compound; symmetry; system; theory; remark; computed band gap [eV]
ordered Ga0.2Al0.8N; I-4; -; GGA-PBEsol; -; 3.25
ZnSiSb2; I-42d; -; PBEsol+D3(BJ); -; 0.52
CdSrCs2Br6; Fm-3m; -; AM05; doubtful; 1.65
ZrHf2Mg; P4mm; -; WC; -; 0.00
AgInSrSe3; Cmcm; -; HSE12+SOC; -; 1.02
ordered Ba2.5Sr0.5OS2; C2/m; -; DFT-LDA; -; 1.94
Mg2HfTiN4; P2/m; +1.5% uniaxial strain along [001], other dimensions held; WC; -; 0.60
WRuCoCu; Pmmm; -; HSE; -; 0.00